wurtzite AlN [P6_3mc], aluminum-site chromium, charge +2, spin 1/2, about Cs symmetry, nucleus: Al with 4 N at 1.87 to 1.97 Å, 3.16 Å from the atom with the most spin, mean of 2 alike by r2SCAN on HSE06 geometries (remark: the isotropic part lacks core polarization) -> isotropic hyperfine parameter a for ²⁷Al 14.8 MHz, axial part b of the aluminum-27 hyperfine interaction (A∥ = A_iso + 2b) 1.50 MHz